Calculated properties

Calculations on Chevrel-phase Mo3Se4 with r²SCAN yield a bare Drude plasma energy of 0.96 eV, a smallest eigenvalue of the unscreened plasma frequency tensor of 0.67 eV, a lowest plasmon energy ħω_pl of 22.34 eV, a solar absorptance of an opaque sample of 63 %, a daylight transmission at 10 nm thickness of 35 % and a width of the photon-energy range with hyperbolic dispersion of 0.00 eV.
With r²SCAN, we obtain for tetragonal Ga8Co4Y in I4/mmm a total magnetic moment per atom of 0.0 μB/atom.
With r²SCAN+U, we obtain for rhombohedral BiFeB2O6 in R-3 a total magnetic moment per atom of 0.0 μB/atom.
Calculations on monoclinic CoGeSe in P2_1 with r²SCAN yield a formation energy per atom of -0.2 eV/atom.
With r²SCAN, we obtain for tetragonal Pt6RhW in I4/mmm a Rh–Pt nearest-neighbor distance of 2.70 Å, a W–Pt nearest-neighbor distance of 2.70 Å and a nearest-neighbour Pt–Pt distance of 2.78 Å.
With r²SCAN, we obtain for orthorhombic RuBi3O7 in C222_1 a mean combined spin moment of each Ru atom and the polarization it induces of 2.51 μB.
With r²SCAN, we obtain for monoclinic Fe2GeP in P2_1/c a P 3p orbital occupancy per atom of 3.5 and a DOS-weighted average of E − EF over occupied P 3p states of -5.08 eV.
Calculations on tetragonal ordered ZnTe0.5S0.5 in P-4m2 with r²SCAN shifted to the HSE06 gap yield an ordinary index no at 589 nm (E ⊥ c) of 2.74 and a real part of the refractive index for E ∥ c at 589 nm of 2.79.
Calculations on rhombohedral Mg9Ca2Sr in R-3m with r²SCAN yield a formation energy per atom of -0.1 eV/atom.
Calculations on Na2Pd3S4 in Fddd with r²SCAN yield a valence-band separation Ev1 − Ev2 of 0.00 eV.
With r²SCAN, we obtain for monoclinic Ni2La3Ge4 in C2/m a real part of the dielectric constant at a wavelength of 633 nm of 5.9 and an imaginary part of the dielectric function at 633 nm of 12.
Calculations on CsEuW2O8 in C2/c with HSE06 yield a calculated band gap of 3.0 eV.
With r²SCAN shifted to the HSE06 gap, we obtain for rhombohedral Cu3TeS3Br in R3m an ordinary index no at 589 nm (E ⊥ c) of 3.60 and a real part of the refractive index for E ∥ c at 589 nm of 3.13.
Calculations on monoclinic YTlBr4 in C2/m with r²SCAN+rVV10 yield a mh* (10° from c) of 0.43 mₑ, a hole effective mass along [010] of 2.0 mₑ and a hole mass 10° off the bc-plane normal of 4.5 mₑ.
Calculations on Mg2Pd5Bi in Pbam with r²SCAN yield an average volume per atom of 16 A^3/atom.
Calculations on Cs2LiNiI6 in P-3m1 with r²SCAN+U+rVV10 yield a density of states at the Fermi energy of 0.36 per eV per atom.